With vdW-DF-cx, we obtain for Ti2Ni2GeSi (Pmc2_1) (remark: doubtful: it includes the strain energy of another functional's geometry) an E_form of -0.78 eV atom⁻¹.

With HSE06, we obtain for LuTlPo2 (R-3m) (remark: doubtful: it includes the strain energy of another functional's geometry) an E_form of -0.95 eV atom⁻¹.

Calculations on Fe2IrRh3Pt3 (Cm) with LDA (remark: not the ground state; doubtful: it includes the strain energy of another functional's geometry) yield an E_form of -0.04 eV atom⁻¹.

With vdW-DF3-opt2, we obtain for Ti8SiGeC4S2 (Imm2) (remark: doubtful: it includes the strain energy of another functional's geometry) an E_form of -1.16 eV atom⁻¹.

With PBEsol, we obtain for WSb2S (C2/m) an E_form of -0.29 eV atom⁻¹.

Calculations on BaAl2Ga2O7 (P6_3/m) with LDA (remark: doubtful: it includes the strain energy of another functional's geometry) yield an E_form of -2.94 eV atom⁻¹.

Calculations on RuNi4Si10 (R-3m) with HSE06 yield an E_form of -0.38 eV atom⁻¹.

Calculations on TaSn3Te4S2Se2 (Pm) with HSE06 (remark: doubtful: it includes the strain energy of another functional's geometry) yield an E_form of -0.33 eV atom⁻¹.

Calculations on Sb2SnTe3Se2 (P1) with r2SCAN+D3(BJ) yield an E_form of -0.13 eV atom⁻¹.

Calculations on Sc5Co4Pd (P4/mmm) with r²SCAN yield an E_form of -0.39 eV atom⁻¹.

Calculations on Sr3MgPd3 (Cmcm) with r²SCAN yield an E_form of -0.59 eV atom⁻¹.

With OFR2, we obtain for Mg12Zn2AlGa (P4/mmm) an E_form of -0.02 eV atom⁻¹.

With r²SCAN, we obtain for Co2Au10In3Sn (Cm) (remark: doubtful) an E_form of -0.03 eV atom⁻¹.

Calculations on CaPtGa2 (Cmcm) with PBEsol yield an E_form of -0.80 eV atom⁻¹.

With HSE06, we obtain for CaAlSi (I4_1md) (remark: doubtful: it includes the strain energy of another functional's geometry) an E_form of -0.38 eV atom⁻¹.

Calculations on m-Li2ZrO3 with vdW-DF-cx yield an E_form of -3.02 eV atom⁻¹. Experiment gives Li2ZrO3 (C2/c) a formation enthalpy of -1762.3 kJ/mol (298 K).